Simulation summary

| compound | system | method | remark | result |
|---|---|---|---|---|
| O on N's site near the interface of SiO2 on Si3N4 | 0.5 Å into the amorphous Si3N4 from interface 2, at a site bonded to 3 Si | DFT-r2SCAN | one site in one model; shallow levels aren't counted | stable charge with the Fermi level at the VBM of amorphous Si3N4 1 e; stable charge with the Fermi level at the CBM of amorphous Si3N4 -1 e |
| hydroxylated α-Al2O3(0001) surface with 15.3 bridging OH groups per nm² | N atom (in a molecule with no bond to the surface; bonded to H, C and Si; donating an H bond to O) of intact adsorbed SiH2(NHtBu)2, coverage 0.73 per nm² | r2SCAN on r2SCAN+rVV10 geometries | - | Bader charge of N (ground state) -1.67 e; Bader charge of N (with the core hole, counting its charge) -1.44 e; adsorbate's gain of Bader electrons with the core hole (which overstates the charge transfer) 0.08 |